First-principles data

DD-PBE0 on r²SCAN geometries run on interstitial Bi in amorphous Al2O3, Fermi level at mid-gap (remark: not checked against measurements; a learned potential made the glass) finished: minimum-energy charge state q = 3 e
r2SCAN run on interstitial Zn in a-C:H (36 at.% H), Fermi level at mid-gap (remark: not checked against measurements; the glass is a bond-switching model; no lower charge was tried) finished: minimum-energy charge state q = 0.00 e
r²SCAN+rVV10 on r²SCAN geometries run on interstitial Li in amorphous Y2Si2O7, Fermi level at mid-gap (remark: not checked against measurements; a learned potential made the glass) finished: minimum-energy charge state q = 1 e
HSE06 on r²SCAN geometries run on an extra Sc atom in amorphous Al2O3, Fermi level at mid-gap (remark: not checked against measurements; a learned potential made the glass) finished: minimum-energy charge state q = 3 e
HSE06 on r²SCAN geometries run on single Cd impurity atom in fluorosilicate glass (FSG) (SiOF) with 7% F, Fermi level at mid-gap (remark: not checked against measurements; the glass is a bond-switching model; no lower charge was tried) finished: minimum-energy charge state q = 0.00 e
HSE06 on r²SCAN geometries run on silicon (Si) in Fd-3m, no. 227, O_i at the core of the undissociated screw dislocation, Burgers vector 1/2⟨110⟩, line along ⟨110⟩, core structure: glide set, reconstructed with a double period, one defect per 15.4 Å of line (remark: not checked against measurements) finished: equilibrium charge state q at the dislocation core for EF = E_VBM + Eg/2 = 0.00 e, most stable charge state in the bulk with the Fermi level at mid-gap = 0.00 e
DD-PBE0 on r²SCAN geometries run on single Ca impurity atom in fluorosilicate glass (FSG) (SiOF) with 7% F, Fermi level at mid-gap (remark: not checked against measurements; the glass is a bond-switching model) finished: minimum-energy charge state q = 2 e
PBEsol on r²SCAN geometries run on an extra Zn atom in hydrogenated amorphous silicon carbonitride (SiCN:H) with 39% H, Fermi level at mid-gap (remark: not checked against measurements; the glass is a bond-switching model; no lower charge was tried) finished: minimum-energy charge state q = 0.00 e